We ran r2SCAN on r2SCAN+rVV10 geometries on one Kr atom in hydrogenated amorphous silicon carbonitride (SiCN:H) with 21% H (modelled as Si46N32C26H28) (remark: not checked against measurements; the glass is a bond-switching model; in some cells counted from a lower form of the glass) and found that its energy barrier for diffusion along the easiest path through the glass (highest point minus lowest-energy site, median of 5 supercells) is 3.09 eV. We ran GGA-PBEsol on rutile TiO2 with 1 Al for Ti and 1 Ta for Ti in 8 formula units (lowest arrangement found, (101) film clamped to the lattice of RuO2, space group P1, the ideal rutile cell's axes) (remark: not checked against measurements; for one orientation of the dopants; undoped rutile TiO2 comes out much too soft; includes local shifts around the defects) and found that its average polar shift of Ti in the a direction is 0.024 Å, its b component of the average Ti polar displacement is 0.023 Å, its average c-axis polar displacement of titanium atoms is 0.036 Å and its formal-charge ionic polarization is 7.9 μC/cm2. We ran r2SCAN on r2SCAN+rVV10 geometries on a surface Zr atom (bonded to 7 O; 2.0 Å below the surface's top heavy atom; one of 6 alike) of hydroxylated monoclinic ZrO2(-111), with 4.5 bridging OH per nm² and found that its net Bader charge of the zirconium atom in the ground state is 2.65 e and its Zr Bader charge (core-hole state, incl. hole charge) is 2.71 e. When a C atom (bonded to O and Co, and to 3 Rh of the surface; one of 2 alike) of intact adsorbed dicobalt hexacarbonyl tert-butylacetylene on uncovered (111) face of rhodium (1.01 nm⁻² coverage) is calculated with r2SCAN ΔSCF on r2SCAN+rVV10 geometries (remark: its lab check passed, but had no case like this; at best metastable, as a reacted form is lower), the E_B(C 1s) (E_F = 0, calibrated to one experimental line) is 285.39 eV. We ran ωB97X-D3(BJ) on gaseous MoSF4⁻ (doublet, anion of: tetrafluorosulfidomolybdenum) and found that its vibrational zero-point energy is 0.280 eV, its harmonic wavenumber of the lowest-frequency vibration is 93 cm^-1 and its highest harmonic frequency is 637 cm^-1. When As_N in wurtzite aluminum nitride (charge +2, spin 1, about Cs symmetry, nucleus: N with 4 Al at 1.84 to 1.90 Å, 3.28 Å from the atom with the most spin, mean of 2 alike) is calculated with r2SCAN on HSE06 geometries, the quadrupolar coupling constant C_Q for nitrogen-14 is -0.23 MHz and the spin-up minus spin-down electron count in the atom's Voronoi cell is 0.056 electrons. When a nearest-neighbor H_i–F_i pair in monoclinic hafnium oxide (spin magnetic moments of 1 and 0 μB in charge states -1 and -2, respectively, metastable in charge state -1) is calculated with DD-r2SCAN (remark: one charge is never the lowest (negative U); the pair isn't bound at some charges; the host also self-traps holes; such barriers missed their lab check, and real ones can be far lower), the ΔE_b for hole capture, q = -2 (classical, from potential energy curves along the configuration coordinate) is 0.67 eV and the Marcus-theory energy barrier to hole capture, initial charge -2 is 0.22 eV. We ran harmonic transition-state theory on rev-vdW-DF2 on the BN(a) → B(a) + N(a) dissociation step on the Al-terminated RuAl(100) facet (remark: this method missed its lab check on barriers) and found that its log10 of the forward rate coefficient in s⁻¹ at 200 °C is -10.8, its log10 of the forward rate coefficient in s⁻¹ at 300 °C is -6.8, its log10 of the forward rate coefficient in s⁻¹ at 400 °C is -3.9 and its common logarithm of the rate constant of the back reaction in s⁻¹ per site, at 300 °C and unit coverages is 5.8. We ran PBEsol + Boltzmann transport with a constant mean free path on the La-Co-Cd compound La4CoCd (F-43m, cubic) (at the r2SCAN equilibrium geometry) (remark: the same calculation in r2SCAN missed its lab check) and found that its ordinary Hall coefficient R_0 in the weak-field limit at 295 K (negative for electron-like carriers) is -11.3 ×10⁻¹⁰ m³/C. We ran scalar-relativistic r2SCAN on a two-atom system of uncharged Ti and Zn in free space (collision: head-on, energy: CM frame, electronic state: lowest found) (remark: not checked against measurements; r2SCAN's free Ti atom has a configuration that isn't the lowest in CCSD(T)) and found that its apsis of the collision at 1 eV is 2.011 Å, its apsis of the collision at 3 eV is 1.808 Å, its apsis of the collision at 10 eV is 1.518 Å, its apsis of the collision at 30 eV is 1.243 Å and its apsis of the collision at 100 eV is 0.964 Å. We ran r2SCAN with a full core hole on an O atom (neighbours In at 2.05 Å (which has 4 O), In at 2.07 Å (6 O), In at 2.10 Å (5 O); 2.6 Å from the defect) at an O vacancy (charge 0; the missing O was bonded to 1 In, 1 Ga and 1 Zn; nearest metals Ga at 1.5 Å, Zn at 1.6 Å, In at 2.1 Å, In at 3.2 Å and In at 3.4 Å) in amorphous indium gallium zinc oxide with an atomic ratio of In:Ga:Zn = 4:2:3 (remark: such values missed their lab check; a learned potential made the glass) and found that its O K-edge absorption onset shift relative to the same atom without the defect is -0.29 eV and its O K-edge XAS spectral centroid relative to that of the same atom in the absence of the defect is -0.21 eV. We ran transition-state theory with Eckart tunneling on r2SCAN-D4//ωB97X-D3(BJ) on the gas-phase reaction Al(CH3)2Cl + HI → Al(CH3)2I + HCl (remark: the same calculation in ωB97M-V missed its lab check on rates) and found that its log₁₀[k_∞(100 °C)/(cm³ molec⁻¹ s⁻¹)] is -11.7, its log₁₀[k_∞(200 °C)/(cm³ molec⁻¹ s⁻¹)] is -11.8, its log₁₀[k_∞(300 °C)/(cm³ molec⁻¹ s⁻¹)] is -12.0 and its log₁₀[k_∞(400 °C)/(cm³ molec⁻¹ s⁻¹)] is -12.1. When the aqueous cleavage of the Ge-Ge bond of Ge(OH)3-GeH3 (a cluster model of germanium) by F⁻ (3 further explicit waters, etchant at 1 mol/L, associative path) is calculated with LC-ωPBE-D3(BJ)/SMD//B3LYP-D4 (remark: this method missed its lab check), the ΔG(separated reactants → reactant complex) at 25 °C is 32.2 kJ mol⁻¹, the ΔG(INT1, adduct) at 25 °C relative to separated reactants is 45.9 kJ mol⁻¹, the Gibbs energy change from the separated reactants to transition state 2 (Ge–Ge bond scission) at 25 °C is 146.9 kJ mol⁻¹, the Gibbs energy of the 2nd intermediate with respect to the infinitely separated reactants at 25 °C (bond ruptured, new group attached to the centre) is 138.8 kJ mol⁻¹, the Gibbs free energy of TS3 (H transfer) relative to the separated reactants at 25 °C is 144.7 kJ mol⁻¹ and the relative free energy of the product complex (PC) at 25 °C, with the sum of the isolated reactants set to zero is 21.9 kJ mol⁻¹. We ran GGA-PBEsol on monoclinic (P21/c) HfO2 with Zn on 9.38% of the cation sites and compensating vacancies on 4.69% of the O sites (stress-free, one quasi-random Hf29Zn3O61 cell) (remark: not checked against measurements) and found that its relative energy with respect to the ferroelectric Pca2_1 phase is -44.2 meV per formula unit. We ran transition-state theory on rev-vdW-DF2//r2SCAN+rVV10 (no better than guessing on published processes) on the initial uptake of RuO4 with no inhibitor on amorphous MoO3 surface (4.1 OH nm⁻²) representing the native oxide on Mo relative to the amorphous SiO2 surface (4.1 OH nm⁻²) (precursor gas at 10 Pa) (remark: this method missed its lab check on sticking probabilities; first steps on ideal surfaces, not a film's selectivity; one patch of a glass that a learned potential made; the limits are for a further step that takes 1 s or no time; the slab has a lower form; this approach missed its lab check on selectivity; uptake on oxidised Mo is rough) and found that its lower limit of log10(uptake rate on oxidized Mo / uptake rate on SiO2) at 150 °C is -10.6, its lower limit of log10(uptake rate on oxidized Mo / uptake rate on SiO2) at 250 °C is -10.8, its lower limit of log10(uptake rate on oxidized Mo / uptake rate on SiO2) at 350 °C is -10.9, its upper limit of log10 of the uptake rate on oxidized Mo over that on SiO2 at 150 °C is 14.8, its upper limit of log10 of the uptake rate on oxidized Mo over that on SiO2 at 250 °C is 14.6 and its upper limit of log10 of the uptake rate on oxidized Mo over that on SiO2 at 350 °C is 14.5. When the reaction MoOCl4 → MoOCl3* + Cl* at a full inhibitor layer of ethanol (bound by EtOH → C2H5O* + ½ H2; 6.7 per nm²) on bare (100) face of TiN (cell footprint 1.78 nm²) is calculated with optB88-vdW//r2SCAN+rVV10 (remark: not checked against measurements; a product has no bond to the surface, and might desorb), the ΔE, separated reactants → adsorbed products is -1.47 eV. We ran r2SCAN+rVV10 on w-Al0.67Sc0.33N:B with B at 16.7% of cation sites ((0001) film, in-plane biaxial strain +3%, a single quasi-random Al24Sc16B8N48 configuration) (remark: this method missed its lab check) and found that its square of the thickness-mode electromechanical coupling factor k_t is 26.6 %. We ran PBEsol ΔSCF on r2SCAN+rVV10 geometries on a Cl atom (in Cl4Si2; bonded to Si; one of 4 alike) of the adsorbed product of the step O-H* + O-Si(SiCl3)Cl2* → (O)2Si(SiCl3)Cl* + HCl (earlier: Si2Cl6 binds at O-H and loses Cl as HCl; SiCl3 = trichlorosilyl) on amorphous InGaZnO4 with 6.9 OH per nm² (coverage 0.86 per nm²) (remark: not checked against measurements; one small patch, and a learned potential made the glass; the surface is metastable, as it has a lower form; the product may have lower forms) and found that its chemical shift ΔE_b of the chlorine 2p3/2 binding energy relative to chlorine bonded to silicon in Si2Cl6 vapour is -1.31 eV. When w-GaN:Sc with Sc at 41.7% of cation sites ((0001) film, in-plane biaxial strain 0%, a single quasi-random Ga28Sc20N48 configuration) is calculated with r²SCAN (remark: not checked against measurements), the unit-cell dimension a is 3.337 Å and the unit-cell edge c is 5.203 Å. When *SiF2I2 → *SiFI2 + *F on the Co/Si-terminated CoSi(100) facet is calculated with harmonic transition-state theory on rev-vdW-DF2 (remark: this method missed its lab check on barriers; only an estimate, as no saddle converged), the log10 of the forward rate coefficient in s⁻¹ at 200 °C is 6.7, the log10 of the forward rate coefficient in s⁻¹ at 300 °C is 7.8, the log10 of the forward rate coefficient in s⁻¹ at 400 °C is 8.5, the common logarithm of the rate constant of the back reaction in s⁻¹ per site, at 300 °C and unit coverages is -2.2 and the log₁₀ of the surface reaction probability per collision from the gas phase at 300 °C is 0.0. When H migration by the interstitial mechanism in NbAl3 (I4/mmm) (at the highest saddle for diffusion in three dimensions, H next to 2 Al) is calculated with r²SCAN, the partial charge on hydrogen from Bader analysis is -0.98 e and the H Bader volume is 6.9 Å^3. When bis(ethylcyclopentadienyl)ruthenium adsorbed on a full inhibitor layer of trichloro(propyl)silane (bound by Si(nPr)Cl3 → SiC3H7Cl* + 2 Cl*; 1.3 per nm²), less one molecule per cell, on clean (0001) facet of Ru (cell footprint 1.57 nm²) is calculated with r2SCAN+rVV10 (remark: not checked against measurements), the adsorption energy of the intact molecule, negative when bound is -2.85 eV. We ran PBE0-D3(BJ)//ωB97X-D3(BJ) on gas-phase negative ion formation via e⁻ + CCl2Br → CClBr⁻ + Cl (remark: not checked against measurements) and found that its thermodynamic energy threshold E_thr at 0 K is 1.28 eV. When the reaction Si-O + HCl → Si-Cl + H-O of one molecule with one Si-O bond in Si30C10O55H30 supercell representing OSG (SiCOH) with 1 terminal methyl per 3 Si (local geometry of one site selected for a low transition state: Si–O 1.62 Å, Si–O–Si 122°, 4 O nearest neighbours at the attacked Si, 2 Si at the leaving O) is calculated with r2SCAN+rVV10 (remark: not checked against measurements; the glass is a bond-switching model), the insertion energy of the intact molecule from the gas phase to a site beside the bond in the empty glass is -0.40 eV. When the O atom (of those within 4 Å) whose 1s level changes most at an O vacancy holding one H (charge +1) in amorphous indium gallium zinc oxide with an atomic ratio of In:Ga:Zn = 5:1:3 is calculated with LAK ΔSCF on r2SCAN geometries (remark: not checked against measurements; a learned potential made the glass; without the cell's charged background, about 0.2 eV higher per unit of positive charge; some sites aren't minima in HSE06; some sites include a lasting rearrangement of the glass), the O 1s core-level shift (CLS) averaged over 12 sites and referenced to the mean O binding energy in the defect-free film is 0.09 eV, the O 1s core-level binding energy shift relative to the O average in the defect-free film (minimum over 12 sites) is -0.73 eV, the maximum ΔE_B(O 1s) over 12 sites, referenced to the mean for O in the defect-free film is 0.57 eV, the O 1s BE shift vs. the defect-free film's O mean (average of the 3 sites with 2 In, 1 Ga, and 1 Zn nearest neighbors) is 0.37 eV and the average O 1s binding energy of the 3 sites bonded to 3 In and 1 Zn minus the average for O in the defect-free film is 0.06 eV. When the gas-phase dissociation ZnMe(hfac)⁺ → ZnMe⁺ + hfac (hfac: hexafluoroacetylacetonato) is calculated with ωB97M-V//ωB97X-D3(BJ) (remark: not checked against measurements), the reaction energy for dissociation at 0 K is 2.20 eV. We ran rev-vdW-DF2 on the reaction MoO2Br2(g) + 5/3 Si3H8(g) → MoSi2(s) + SiBr2(g) + 2 SiO(g) + 20/3 H2(g) (remark: this method missed its lab check, putting depositions too far uphill) and found that its reaction energy from total electronic energies is 0.95 eV, its Gibbs free energy of reaction at 200 °C and 1 bar partial pressure of each gas is -3.14 eV, its Gibbs free energy of reaction at 300 °C and 1 bar partial pressure of each gas is -3.91 eV and its Gibbs free energy of reaction at 400 °C and 1 bar partial pressure of each gas is -4.68 eV. When potassium adatom on a single layer of InSe in vacuum, with no substrate is calculated with HSE (remark: depends on the cell's size; not checked against measurements), the neutral defect formation energy referenced to bcc K is -0.85 eV. When the vapor-phase reaction of allyl(cyclopentadienyl)nickel with AlH(CH3)2 yielding cyclopentadienylnickel hydride and Al(CH2CHCH2)(CH3)2 is calculated with collision-limit rate theory on PW6B95-D3(BJ)//ωB97X-D3(BJ) (remark: not checked against measurements; no saddle was found, and the real rate may be far lower; needs a change of spin, so may be far slower), the upper limit of log10 of the reaction rate constant in cm³ per molecule per second (S = 1 pathway, 100 °C, P → ∞) is -18.4, the upper limit of log10 of the reaction rate constant in cm³ per molecule per second (S = 1 pathway, 200 °C, P → ∞) is -16.0, the upper limit of log10 of the reaction rate constant in cm³ per molecule per second (S = 1 pathway, 300 °C, P → ∞) is -14.5 and the upper limit of log10 of the reaction rate constant in cm³ per molecule per second (S = 1 pathway, 400 °C, P → ∞) is -13.4. We ran ωB97M-V//ωB97X-D3(BJ) on TiF2⁻(g) → TiF(g) + F⁻(g) (remark: not checked against measurements) and found that its reaction energy for dissociation at 0 K is 4.13 eV. We ran ωB97M-V//ωB97X-D3(BJ) on the gas-phase dissociative electron attachment e⁻ + N2H → NH⁻ + N (parent molecule: diazenyl radical) (remark: not checked against measurements; the neutral has a lower form) and found that its thermodynamic energy threshold E_thr at 0 K is 5.75 eV. We ran ωB97X-D3(BJ) on the gas-phase reaction Ru(C2H5)Cp(CO)2 + SiH(OSiH3)3 → RuHCp(CO)2 + Si(OSiH3)3(CH2CH3) (second reactant: a molecular model of a hydride; surface modeled: silica) and found that its transition-state entropy at 298 K and 1 bar (relative to the separated reactants, singlet path) is -207.2 J/(mol K) and its zero-point contribution to the transition-state enthalpy (relative to the separated reactants, singlet path) is -1.6 kJ/mol.